4H-SiC/a-Be0.9P0.1O1.15 interface / r2SCAN with hybrid band edges (remark: a learned potential made the glass; this method failed a lab check: barrier for electrons) / conduction-edge offset (Be0.9P0.1O1.15 relative to 4H-SiC) 2.728 eV
KLaO2 (10-14)/CdZnTe2 (100) [zincblende (110)] heterointerface / r2SCAN+rVV10 with HSE06 band edges / band offset VBM(KLaO2) − VBM(CdZnTe2) -0.95 eV / band offset CBM(KLaO2) − CBM(CdZnTe2) 2.65 eV
Mg2Sn (111)/Si2CN4 (100) heterointerface / r2SCAN+rVV10 with HSE06 band edges / band offset VBM(Mg2Sn) − VBM(Si2CN4) 2.99 eV / band offset CBM(Mg2Sn) − CBM(Si2CN4) -2.74 eV
amorphous Ho0.7Tb0.3O1.5 on GaN / r2SCAN with hybrid band edges (remark: a learned potential made the glass; this method failed a lab check: barrier for electrons; 4f levels left out) / conduction-edge offset (Ho0.7Tb0.3O1.5 relative to GaN) 1.459 eV
InGaAs2 (001) contacted by YSb / r²SCAN / interface energy E_int -0.19 J m⁻²
Cmmm Ta5B6(010) on F-43m ScAuSn(100) / r2SCAN+rVV10 / smallest cross-interface atomic separation 2.18 Å
Pmc21 ScAlN2(100) [wurtzite (11-20)] on Pbam PbZrO3(011) / r2SCAN+rVV10 / ideal work of separation (W_sep) 1.96 J m⁻² / smallest cross-interface atomic separation 1.75 Å / interfacial dipole 0.40 eV
Sr on SiGe(001) / r²SCAN / interface energy E_int -1.04 J m⁻²
2D heterostructure ZrSe2/HfNBr / r2SCAN+rVV10 / adhesion energy 13.56 meV Å⁻² / interlayer distance d 3.459 Å / interfacial dipole 0.103 eV
Mn2Au (001) on SnSe2 (0001) / r2SCAN+rVV10 with HSE06 band edges (remark: this method failed a lab check: a barrier's change between two metals on one substrate) / n-type Schottky barrier 0.43 eV / p-type Schottky barrier 0.84 eV
SiO2 (001) (P4_12_12)/SnO2 (100) interface / r2SCAN+rVV10 / ideal work of separation (W_sep) 2.05 J m⁻² / smallest cross-interface atomic separation 1.67 Å / interfacial dipole 3.73 eV
epitaxial CaF2 on Si(111) / r2SCAN+rVV10 (remark: not checked against measurements) / clamped-ion relative permittivity of the film in the thickness direction 2.21
HfN (100)/LiZnN (100) interface / r2SCAN+rVV10 / smallest cross-interface atomic separation 2.00 Å / interfacial dipole -0.49 eV
Pa-3 PdAs2(111) on R-3c Al2O3(0001) / r2SCAN+rVV10 (remark: this method failed a lab check: work of separation) / ideal work of separation (W_sep) 0.89 J m⁻²
cubic CdSe (110)/InGaSb2 (112) [zincblende (110)] heterointerface, lattice match 2 / r2SCAN+rVV10 with HSE06 band edges (remark: not checked against measurements) / band offset VBM(CdSe) − VBM(InGaSb2) -1.41 eV / band offset CBM(CdSe) − CBM(InGaSb2) -0.13 eV
O-terminated diamond (110) contacted by VNi3 / r²SCAN / interface energy E_int -1.26 J m⁻²
film of Sc3Hf on a-HfSiO4 / r2SCAN with HSE06 band edges (remark: a learned potential made the glass; doubtful) / p-type Schottky barrier 5.073 eV
Si (111) contacted by Cr3Si / r²SCAN / interface energy E_int 1.51 J m⁻²
Pm-3m ScPd3(100) on Pnma NiGe(001) / r2SCAN+rVV10 / ideal work of separation (W_sep) 3.04 J m⁻² / smallest cross-interface atomic separation 2.32 Å / ΔΦ (ScPd3 relative to NiGe) 0.23 eV
PdSn on O-terminated diamond(110) / r2SCAN with HSE06 band edges (remark: this method failed its lab check) / n-type Schottky barrier 3.50 eV / p-type Schottky barrier 1.80 eV
Ge/a-Ca0.5P0.5O1.5N0.17 interface / dielectric-dependent PBE0 (remark: a learned potential made the glass; this method failed its lab check) / computed dielectric film band gap (Eg) 7.664 eV
CuAl (001) on MnO (100) / r2SCAN+rVV10 with HSE06 band edges (remark: this method failed a lab check: a barrier's change between two metals on one substrate) / n-type Schottky barrier 0.61 eV / p-type Schottky barrier 2.40 eV
ZrNi3 (10-11)/Th3N4 (0001) interface / r2SCAN+rVV10 (remark: this method failed a lab check: work of separation) / ideal work of separation (W_sep) 2.48 J m⁻²
Ba2SnO4 (001)/ScPtSb (100) heterointerface / r2SCAN+rVV10 with HSE06 band edges / band offset VBM(Ba2SnO4) − VBM(ScPtSb) -2.32 eV / band offset CBM(Ba2SnO4) − CBM(ScPtSb) 1.33 eV